Calculated properties

Compound, Space group, Functional, Calculated band gap Eg [eV]
KClF2, P4/mmm, HSE, 4.14
Tl3TiTe5, P63/mcm, HSE, 0.00
Zr2CoAs, P21/m, r²SCAN, 0.00
Ni3Zn, Pm-3m, GGA-PBE, 0.00
Na3VCl6, P63/mcm, HSE, 3.09
Tl2Cu2GeTe4, Fmm2, HSEsol, 0.64
PbMgBr4, I41/a, HSE, 4.57
Tl2MnF6, P4/nmm, HSE, 2.69